DFT results

At the LAK level, Zr₃TaAl₂C₂ (#156) (under uniaxial strain of +1.5% in the [0001] direction, other dimensions fixed) shows an electronic density of states near the Fermi level (within about 0.2 eV) of 0.334 states/eV per atom.
According to LDA, B2 CuZn has an electronic density of states near the Fermi level (within about 0.2 eV) of 0.245 states/eV per atom.
At the LDA level, Mo₃Mn₃IrAu (#6) shows an electronic density of states near the Fermi level (within about 0.2 eV) of 1.063 states/eV per atom.
At the rev-vdW-DF2 level, CsCl-type SiRu shows an electronic density of states near the Fermi level (within about 0.2 eV) of 0.115 states/eV per atom, a VRH shear modulus G of 108.8 GPa, a Young's modulus (Voigt–Reuss–Hill average) of 286.3 GPa, a single-crystal elastic constant C11 of 511.5 GPa, a single-crystal elastic constant C12 of 133.6 GPa and a single-crystal elastic constant C44 of 73.86 GPa.